First-principles data

DFT-HSE06 gives S replacing C next to a Si vacancy (SC–VSi) in 4H-SiC (P6$_{3}$mc) (on the hexagonal site of C and the quasi-cubic site of Si, net spin 2 μB at charge 0 and 1 μB at charge -1) (remark: the spin is unsure; other motions may carry the capture; the carrier moves to other atoms on the way, and a lower barrier may exist; such barriers missed their lab check, and real ones can be far lower) a Marcus capture barrier (electron capture at charge 0) of 0.71 eV.
DFT-HSE06 gives Au in an interstitial position (Au$_{\mathrm{i}}$) in zincblende GaAs (net spin 1 μB at charge 0 and 0 μB at charge -1, in a metastable form at charge -1) (remark: one charge is never the lowest (negative U); other motions may carry the capture; such barriers missed their lab check, and real ones can be far lower) a Marcus capture barrier (hole capture at charge -1) of 0.38 eV.
DFT-r2SCAN predicts that Sn replacing Ga next to an O vacancy (SnGa–VO) in β-Ga$_{2}$O$_{3}$ (on the Ga site with 6 O neighbours at a mean 2.00 Å and the O site with 4 Ga neighbours at a mean 2.01 Å, net spin 1 μB at charge +2 and 0 μB at charge +1, in a metastable form at charge +2 and +1) (remark: one charge is never the lowest (negative U); the pair isn't bound at some charges; such barriers missed their lab check, and real ones can be far lower) has a Marcus capture barrier (electron capture at charge +2) of 0.02 eV.
DFT-HSE06 gives Ag replacing Si (AgSi) in zincblende SiGe (an ordered alloy, net spin 1 μB at charge 0 and 2 μB at charge -1) (remark: the spin is unsure; such barriers missed their lab check, and real ones can be far lower) a Marcus capture barrier (electron capture at charge 0) of 0.75 eV.
HISS gives Ge replacing Hf (GeHf) in hafnium zirconium oxide HfZrO$_{4}$ (Pc) (net spin 0 μB at charge 0 and 1 μB at charge -1) (remark: one charge is never the lowest (negative U); one vibration describes it poorly; the host also self-traps holes; from an extrapolated curve; such barriers missed their lab check, and real ones can be far lower) a Marcus capture barrier (hole capture at charge -1) of 0.84 eV.